DFT results

According to r2SCAN meta-GGA, ordered Hg$_{0.5}$Cd$_{0.5}$S in No. 8 has a lattice constant a of 13.85 Å, a lattice constant b of 4.179 Å, a lattice constant c of 7.217 Å, a density of 6.091 g/cm³, a mean distance to the nearest neighbour of 2.549 Å and a β of the conventional cell of 100.1 °.

According to HSEsol, RuScCa$_2$O$_6$ in Fm$\bar{3}$m (remark: not the ground state) has an elastic constant C11 of 379.9 GPa, an elastic constant C12 of 88.01 GPa, an elastic constant C44 of -9.11 GPa and a largest spin moment on one atom of 1.794 μB.

According to r2SCAN meta-GGA, hexagonal Sc$_3$In in No. 194 (remark: doubtful) has a phonon-limited resistivity at 300 K of 109 μΩ cm.

According to PET-OMat-S (machine-learned potential), AgPN$_2$ in No. 122 has a shear modulus (Hill average) of 82.34 GPa, a Young's modulus (Hill average) of 213.3 GPa, an elastic constant C11 of 283.5 GPa, an elastic constant C12 of 95.96 GPa, an elastic constant C13 of 140.3 GPa and an elastic constant C33 of 243.4 GPa.

At the AM05 level, Ba$_2$SrP$_2$O$_6$ in No. 12 shows a density of states within about 0.4 eV of the Fermi level of 0.184 states/eV per atom.

At the PET-OMat-S (machine-learned potential) level, CoNiAgIr in Pmm2 shows a bulk modulus of 156 GPa.

At the r2SCAN meta-GGA level, B3N2As in I-4m2 (+0.75% uniaxial strain along [110]) shows a theoretical band gap of 1.2 eV.

According to SCAN+rVV10, SnTe$_2$ in No. 166 (lattice fixed to that of ZrTe$_2$) has a density of states within about 0.2 eV of the Fermi level of 0.483 states/eV per atom.

At the HSE06 hybrid DFT level, Cs$_2$I$_2$S$_5$O in No. 8 shows a volume of 34 Å³/atom.

At the PET-OMat-S (machine-learned potential) level, ZrRuNiZn in No. 47 shows a formation energy of -0.4 eV/atom.

According to PBEsol+U, CaMgSi$_2$N$_4$ in No. 82 (remark: doubtful) has a hole mass (harmonic mean over directions) of 1.843 m_e.

According to HSE06 hybrid DFT, NbRu$_2$Pt in No. 123 (remark: doubtful: it includes the strain energy of another functional's geometry) has a formation energy of -0.5 eV/atom.